Simulation summary

compound & space group & system & method & E$_f$ [eV] \\
\hline
Ti$_5$P$_3$ & P6$_3$/mcm & neutral H interstitial (H$_{\mathrm{i}}$), supercell size: 32 atoms, chemical potential limit: P-rich & DFT (PBEsol) & -0.6 \\
Sc$_4$RuRh$_2$Sn & R$\bar{3}$m & neutral Sc vacancy (VSc) (11-fold site), 32 atoms per supercell, pure elements as reference & DFT (PBEsol) & 2.3 \\